DFT results

compound; symmetry; functional; formation enthalpy [eV per atom]
ordered Pb2SnTe1.5Se1.5; C2/m; BEEF-vdW; -0.4